DFT results

1. non-crystalline HfO2 carrying 6.7 OH per nm² of surface, C atom (in C7H11HfN; bonded to 3 H and N; one of 2 alike) of the adsorbed product of the step O-H* + O-Hf(C5H5)(NMe2)2* → (O)2Hf(C5H5)(NMe2)* + HNMe2 (earlier: HfCp(NMe2)3 binds at O-H and loses NMe2 as HNMe2), adsorbed at an areal density of 0.84/nm²: r2SCAN ΔSCF on r2SCAN+rVV10 geometries (remark: its lab check passed, but had no case like this; one small patch, and a learned potential made the glass; the product may have lower forms) C 1s BE (vs. E_vac of the adsorbate-free surface, one-point calibration to experiment) 289.77 eV